{"compound": "COOH adsorbed on Rh(111) precovered with 1.9 (EtCp) per nm²", "system": "1.57 nm² cell", "method": "RPBE//rev-vdW-DF2", "remark": "the same calculation in rev-vdW-DF2 missed its lab check on clean surfaces", "formation energy E_f with respect to gaseous H₂O, CH₄ and H₂ [eV]": 2.04}
{"compound": "CH2OH adsorbed on Mo(321) precovered with 2.7 CH2CHCH2 per nm²", "system": "1.11 nm² cell", "method": "rev-vdW-DF2", "remark": "this method missed its lab check on clean surfaces", "formation energy E_f with respect to gaseous CH₄, H₂O and H₂ [eV]": 0.61, "ΔΔE_ads vs. clean surface (positive = weaker binding) [eV]": 0.31}
{"compound": "H interstitial near the Si₃N₄/GaN(11̄00) interface", "system": "1.3 Å into the amorphous Si3N4 from interface 2, bonded to 1 N at charge +1, bonded to 1 Si at charge -1, Fermi level at the VBM of GaN, against H2 molecules", "method": "HSE06", "remark": "one site in one model; its depth differs with its charge; not checked against measurements", "formation energy, charge state +1 [eV]": -3.30}
{"compound": "adsorbed CH₃CH(CH₃)NC(CH₂)NC(CH₃)CH₃ on the Al/Cu-terminated (001) facet of the η2 phase of CuAl (lattice parameters a > c > b)", "method": "rev-vdW-DF2", "remark": "this method missed its lab check", "formation energy E_f with respect to gaseous CH₄, NH₃ and H₂ [eV]": 5.89}
{"compound": "Si_Al near the a-Al₂O₃/a-InGa₃Zn₂O₈ interface", "system": "1.2 Å into the amorphous Al2O3 from interface 2, at a site bonded to 4 O, Fermi level at the VBM of amorphous InGa3Zn2O8, against Si and fcc Al", "method": "r2SCAN", "remark": "one site in one model; not checked against measurements", "formation energy, charge state +1 [eV]": -1.76}
{"compound": "atomic H adsorbed on Al/Ni-terminated NiAl(110) precovered with 22.4 Ni per nm²", "system": "0.94 nm² cell", "method": "RPBE//rev-vdW-DF2", "remark": "the same calculation in rev-vdW-DF2 missed its lab check on clean surfaces", "formation energy referenced to gas-phase H₂ [eV]": -0.46, "ΔΔE_ads vs. clean surface (positive = weaker binding) [eV]": -0.29}
{"compound": "single O vacancy near where Al₂O₃ meets the In-terminated (001) face of InP", "system": "3.3 Å into the amorphous Al2O3 from interface 2, the lower cation-terminated (001) face of InP against Al2O3, at a site bonded to 3 Al, Fermi level at the VBM of InP, against O2 molecules", "method": "HISS", "remark": "one site in one model; not checked against measurements", "formation energy, charge state +1 [eV]": 5.74, "formation energy, charge state 0 [eV]": 7.00}
{"compound": "O interstitial in amorphous In-Ga-O (In:Ga = 3:1)", "system": "at a site where it rests at charge 0 as a peroxide ion, with O bonded to In at 2.18 Å, In at 2.20 Å, In at 2.37 Å, and O bonded to Ga at 2.14 Å, In at 2.19 Å, Fermi level at the conduction band minimum, against ½O2", "method": "HSE06 (relaxed in HSE06)", "remark": "a learned potential made the glass; not checked against measurements, and a related check on crystals missed; one site in one model", "formation energy of the defect in the -2 charge state [eV]": -0.04}
{"compound": "near-interface In vacancy in Al₂O₃/In₀.₅Ga₀.₅As(110)", "system": "7.0 Å into the In0.5Ga0.5As from interface 2, the lower (110) face of In0.5Ga0.5As against Al2O3, at a site bonded to 4 As, Fermi level at the VBM of In0.5Ga0.5As, against tetragonal In", "method": "HISS", "remark": "one site in one model; a hybrid's energy for a metal is a doubtful reference; not checked against measurements", "formation energy, charge state 0 [eV]": 4.02, "formation energy, charge state -1 [eV]": 4.47, "formation energy, charge state -2 [eV]": 5.13, "formation energy, charge state -3 [eV]": 5.88}
{"compound": "adsorbed NH on the mixed Ru/Si-terminated (110) surface of CsCl-type RuSi with a precoverage of 14.4 Si atoms per nm²", "system": "surface cell area 0.97 nm²", "method": "rev-vdW-DF2", "remark": "this method missed its lab check on clean surfaces", "ΔE_form (ref. NH₃(g) and H₂(g)) [eV]": -0.64, "ΔΔE_ads vs. clean surface (positive = weaker binding) [eV]": -0.53}
{"compound": "Al(N(CH3)2)2 adsorbed on Al/Rh-terminated RhAl(110) precovered with 11.9 Al per nm²", "system": "surface cell area 1.01 nm²", "method": "RPBE//rev-vdW-DF2", "remark": "the same calculation in rev-vdW-DF2 missed its lab check on clean surfaces", "E_f (vs. Al(s), CH₄(g), NH₃(g), H₂(g)) [eV]": 3.12, "ΔΔE_ads vs. clean surface (positive = weaker binding) [eV]": 0.00}
{"compound": "Cl interstitial near the amorphous HfO₂/amorphous InGaZn₄O₇ interface", "system": "3.2 Å into the amorphous InGaZn4O7 from interface 2, bonded to 3 Hf + 1 In + 1 Zn at charge +3, bonded to 2 Zn at charge -1, Fermi level at the VBM of amorphous InGaZn4O7, against Cl2 molecules", "method": "r2SCAN", "remark": "one site in one model; not converged with the cell's size; not checked against measurements", "formation energy, charge state +1 [eV]": 0.79}